First-principles data

Q: What does r2SCAN-D4//ωB97X-D3(BJ) give for gaseous CH2FCHF2 (name: 1,1,2-trifluoroethane) (remark: this method's mean absolute error is over its lab check's limit)?
A: The vertical ionization energy is 11.93 eV.